DFT results

Br4Cu2LiRb in I222, No. 23 / PBEsol / CBM effective mass: 0.54 m_0
BeZnTe2 in Pmn21 / PBEsol / CBM effective mass: 0.37 m_0
MgO2Rb2 in Ibam, No. 72 / PBEsol / CBM effective mass: 0.33 m_0
F4Gd3O4Y in Cm, No. 8 / HSE06 (remark: doubtful) / CBM effective mass: 1.19 m_0
HfNF in R-3m / LDA (VWN) / CBM effective mass: 1.01 m_0
CdMg3S2Te2 in Cmm2, No. 35 / r²SCAN / CBM effective mass: 0.24 m_0
Cd2Pb2S3Te in Pm, No. 6 / vdW-DF3-opt1 / CBM effective mass: 0.24 m_0
Ag5BrI4 in I4/mmm, No. 139 / PBEsol+D3(BJ) (remark: doubtful) / CBM effective mass: 0.27 m_0
Al2Ga2S3Te3 in Cm, No. 8 / HSE06+D3(BJ) (remark: doubtful) / CBM effective mass: 0.42 m_0
MoTe4W in P-6m2, No. 187, 1 + 1 superlattice / rMGGAC (remark: doubtful) / CBM effective mass: 0.83 m_0
S6Sc3Y in Cm, No. 8 / rVV10 (remark: doubtful) / CBM effective mass: 0.67 m_0
SeTe5Zn6 in R3, No. 146 / HSE06 / CBM effective mass: 0.14 m_0
S3Se3Sn2Zr in P3m1, No. 156 / r²SCAN+D3(BJ) / CBM effective mass: 0.51 m_0
HgS2Sn in P6_3mc, No. 186 / MS2 / CBM effective mass: 0.27 m_0
HgS2Zn in Pna2_1, No. 33 / r²SCAN+rVV10 / CBM effective mass: 0.12 m_0
F6InLa in Fm-3m, No. 225 / r²SCAN / CBM effective mass: 0.78 m_0